* beta-ZrSi, relaxed using the r2SCAN functional, c the shortest axis and b the longest: r2SCAN+SOC average Fermi velocity 6.32 ×10⁵ m/s
* m-ZrO2(-111) hydroxylated with 4.5 bridging OH nm⁻², reaction HfCp2Me2 → Hf(C5H5)2Me* + Me* (HfCp2Me2 = bis(cyclopentadienyl)dimethylhafnium), 1.33 nm² of surface per supercell: ωB97M-V//r2SCAN+rVV10 (remark: r2SCAN+rVV10 missed its lab check on barriers; a lower path may exist; includes a rearrangement of the surface) reaction barrier from the adsorbed state 0.55 eV
* amorphous In-Ga-Zn oxide (In:Ga:Zn = 4:2:3), O atom (bonded to 1 In and 3 Zn; to 2 In and 1 Zn without the defect; 2.61 Å from the defect) at interstitial H (charge -1; as H on metal; nearest metals In at 1.7 Å, In at 2.1 Å, Zn at 2.9 Å, Ga at 3.0 Å and In at 3.1 Å): LAK on r2SCAN geometries (remark: such values missed their lab check; a learned potential made the glass; usually not the lowest form at this charge; the sign means little, as η is near 1) ¹⁷O quadrupole coupling constant (C_Q) 3.74 MHz
* gas-phase dissociative ionization e⁻ + HfF3(NMe2) → HfF2(NMe2)⁺ + F + 2 e⁻: B2GP-PLYP-D3(BJ)//ωB97X-D3(BJ) (remark: not checked against measurements) thermodynamic threshold (T = 0 K) 13.68 eV